First-principles data

When an O atom (neighbours Ga at 1.99 Å (which has 5 O), In at 2.06 Å (4 O), In at 2.07 Å (5 O); 3.16 Å from the defect) at an O vacancy (charge 0; the missing O was bonded to 2 In, 1 Ga and 1 Zn; nearest metals Zn at 1.8 Å, In at 1.9 Å, In at 2.7 Å, Ga at 3.3 Å and Ga at 3.5 Å) in InGaZnO<sub>4</sub> quenched into the amorphous state at 270 K ps⁻¹ is calculated with r2SCAN with half a core hole (remark: such values missed their lab check; a learned potential made the glass; includes a lasting rearrangement of the glass), the O K-edge absorption onset shift relative to the same atom without the defect is -0.49 eV and the O K-edge XAS spectral centroid relative to that of the same atom in the absence of the defect is -0.03 eV.